Computed values

Compound & Symmetry & System & Method & Remark & Result & observed \\
\hline
titanium (Ti) & Fm-3m & - & vdW-DF & - & average DOS within approximately ±0.2 eV of the Fermi level 1.782 states/eV per atom; mean Fermi speed 3.317 10⁵ m/s; shear modulus (VRH average) 34.10 GPa; Young's modulus E in the Hill approximation 92.35 GPa; C11 126.2 GPa; C12 95.01 GPa & Ti (α (hcp), P63/mmc): Young's modulus = 107 GPa (298 K); Ti (α, P63/mmc): shear modulus = 45.6 GPa \\
GaIn3Te2Se2 & P3m1 & - & PBE+D3(BJ) & - & formation energy per atom -0.37 eV/atom & - \\
HfSeO & - & sheet & PBEsol & without LO-TO splitting & highest-frequency Γ mode without LO–TO splitting 454 cm⁻¹ & - \\
SnCd8SiGe2 & I4/mmm & - & PET-OMat-S (machine-learned potential) & - & mean atomic volume 24.8 Å^3/atom & - \\